Ba2LuO3F (space group P4/nmm)
functional: LAK
remark: doubtful: it includes the strain energy of another functional's geometry
formation energy per atom: -3.55 eV/atom